Computed values

YNa₂KI₆(01-15) slab in R3 | r2SCAN+rVV10 | E_surf: 0.22 J/m2
Fe8Al in I4/mmm, (001) surface | r2SCAN meta-GGA | E_surf: 2.27 J/m2